| Compound | Space group | Case | Method | Remark | Result |
|---|---|---|---|---|---|
| M-GdTaO4 | - | - | DFT (r2SCAN) | - | computed band gap 4.6 eV |
| cubic TiRu4Al3 | Im-3m | - | DFT (r2SCAN) | - | density 8.18 g/cm³; energy above competing phases 5 meV/atom; cohesive energy 5.86 eV/atom; states at Fermi level 0.66 per eV per atom |
| CuCd2GaTe4 | I-42m | - | an optimally tuned hybrid (PBE-based, with a spin-orbit correction) | - | computed excess of the least direct gap over the band gap, by the optimally tuned hybrid 0.00 eV |
| ferberite (FeWO4) | - | - | hybrid DFT (HSE06) | - | computed band gap 2.0 eV |
| NiTiTeO6 | P42nm | - | r2SCAN+U | - | density 5.67 g/cm³; energy above competing phases -28 meV/atom |
| rhombohedral Bi5CoFe4O15 | R3c | - | DFT (r2SCAN) | with spin-orbit coupling | energy above competing phases 34 meV/atom |
| triclinic LiNi9O10 | P-1 | - | DFT (r2SCAN) | - | volume 9 Å³/atom |
| triclinic Sc3Ni2 | P-1 | (20-1)-oriented surface, spin-paired calculation | DFT (r2SCAN) | - | surface energy 1.4 J/m2 |